Compound, System, Functional, Remark, Result
bare Au(111), "ordered monolayer of the amine C4H11N (R-NH2 → RNH2*, R = butyl), 5.49 molecules per nm², 2 per cell", r2SCAN+rVV10 on rev-vdW-DF2 geometries, not checked against measurements; without the herringbone reconstruction; not every molecule is bonded to the surface, "per-molecule reaction energy ΔE_r (from the uncoated surface and gaseous reactant, ΔE_r < 0 favorable) -0.95 eV"
adsorbate-free Ti(0001) surface, "ordered monolayer of the amine C12H27N (R-NH2 → RNH2*, R = dodecyl), Γ = 3.85 molecules nm⁻², 2/cell", r2SCAN+rVV10 on rev-vdW-DF2 geometries, "not checked against measurements; r2SCAN+rVV10's magnetism here may be an artefact; without spin, though the layer may be magnetic", "per-molecule reaction energy ΔE_r (from the uncoated surface and gaseous reactant, ΔE_r < 0 favorable) -2.23 eV"
bare rutile SnO2(110), "ordered monolayer of the thiol C10H5F17S (R-SH → RS* + H*, R = 1H,1H,2H,2H-perfluorodecyl, H* on a surface anion), 3.11 molecules per nm², 2 per cell", optB88-vdW on rev-vdW-DF2 geometries, not checked against measurements; sensitive to the slab's thickness, "per-molecule reaction energy ΔE_r (from the uncoated surface and gaseous reactant, ΔE_r < 0 favorable) -2.94 eV"
adsorbate-free Ag(111) surface, "ordered monolayer of the phosphonic acid C11H26NO3P (R-PO(OH)2 → RPO3H* + ½ H2, R = 11-aminoundecyl), Γ = 3.97 molecules nm⁻², 2/cell", BEEF-vdW on rev-vdW-DF2 geometries, not checked against measurements, "per-molecule reaction energy ΔE_r (from the uncoated surface and gaseous reactant, ΔE_r < 0 favorable) -1.51 eV; φ (uncoated substrate) 4.67 eV"